Computed values

At the LDA level, RuPdP (#216) shows a volume per atom of 13.9 Å3/atom.
According to EAM (force field), MgZrPd2 (#139) has a volume per atom of 18.3 Å3/atom.
According to PET-OMat-S (machine-learned potential), La3AlC (Pm-3m) has a volume per atom of 28.1 Å3/atom.
At the vdW-DF-C09 level, Ru2Pt (#139) shows a volume per atom of 14.1 Å3/atom.
At the r²SCAN level, K2BiO3F (#107) shows a volume per atom of 16.7 Å3/atom.
According to r²SCAN, SrTiPt2Ga (#119) (-0.5% (001) biaxial strain) has a volume per atom of 20.0 Å3/atom.
At the N12 level, TiVSi (#129) shows a volume per atom of 14.1 Å3/atom.
At the HSE06 level, Ba2HgS2Br2 (#12) shows a volume per atom of 39.5 Å3/atom.